{"formula": "scandium trialuminide (Al3Sc)", "sg": "Pm-3m", "case": "unsupported (111) film with a thickness of 3.07 nm, made, slab of 13 atomic layers, ordered H adlayer (3.5 atoms/nm²) on the top surface", "xc": "r2SCAN", "remark": "this method missed its lab check on elements' work functions", "work function Φ averaged over both faces [eV]": 4.27}